Within r2SCAN+rVV10, the barium strontium bismuth nitride Ba3Sr3Bi2N2 in P63/mmc is found to have an average on-site harmonic force constant for barium of 71 N/m, an average on-site harmonic force constant for strontium of 64 N/m, an average on-site harmonic force constant for bismuth of 47 N/m and an average on-site harmonic force constant for nitrogen of 84 N/m. Within r2SCAN, the thorium tantalum oxide ThTa2O7 in C2/m is found to have an O rms displacement from equilibrium along a, ⟨u_a²⟩^(1/2), at 298 K of 0.082 Å, a root-mean-square displacement of oxygen atoms along b at 298 K of 0.109 Å and a 298 K rms displacement ⟨u_c²⟩^(1/2) of oxygen atoms of 0.086 Å. 2H-CuAlO2 in P63/mmc was studied in r2SCAN, where its 298 K rms displacement ⟨u_c²⟩^(1/2) of copper atoms equals 0.054 Å, its rms thermal displacement of Cu atoms normal to the c axis at 298 K equals 0.098 Å, its 298 K rms displacement ⟨u_c²⟩^(1/2) of aluminum atoms equals 0.063 Å, its rms thermal displacement of Al atoms normal to the c axis at 298 K equals 0.055 Å, its 298 K rms displacement ⟨u_c²⟩^(1/2) of oxygen atoms equals 0.058 Å and its rms thermal displacement of O atoms normal to the c axis at 298 K equals 0.064 Å. In2TeSe4 in I4/m was studied in r2SCAN, where its rate of change of band-gap energy with temperature at room temperature equals -0.97 meV/K, its energy gap shift due to zero-point motion equals -122 meV, its vibrational correction to the energy gap at room temperature including zero-point motion equals -350 meV, its change in band gap from 0 to 300 K equals -228 meV and its ⟨ε∞⟩ equals 9.10. Within r2SCAN+U, CeH2CP2O6 in C2/m (at 300 K) is found to have a κph ∥ a of 3.5 W/m·K, a lattice thermal conductivity along the b axis of 4.7 W/m·K and a phonon thermal conductivity parallel to c of 4.6 W/m·K. Within HSE06+SOC, electrons in PtTi3S8 in R-3m is found to have a Seebeck coefficient (1e+18 cm⁻³ doping, 600 K) of -627 μV K⁻¹, a Seebeck coefficient (1e+19 cm⁻³ doping, 600 K) of -438 μV K⁻¹, a Seebeck coefficient (1e+20 cm⁻³ doping, 600 K) of -258 μV K⁻¹ and a Seebeck coefficient (1e+21 cm⁻³ doping, 600 K) of -139 μV K⁻¹. TaO2 (tantalum dioxide) in I41/a was studied in r2SCAN, where its low-frequency dielectric constant equals 25.9. Holes in CaBi2ZrO6 in R3 was studied in r2SCAN+SOC (remark: The holes are so heavy that they may hop rather than move in bands, which the calculation assumes), where its Seebeck coefficient (1e+18 cm⁻³ doping, 600 K) equals 828 μV K⁻¹, its Seebeck coefficient (1e+19 cm⁻³ doping, 600 K) equals 630 μV K⁻¹, its Seebeck coefficient (1e+20 cm⁻³ doping, 600 K) equals 431 μV K⁻¹ and its Seebeck coefficient (1e+21 cm⁻³ doping, 600 K) equals 232 μV K⁻¹.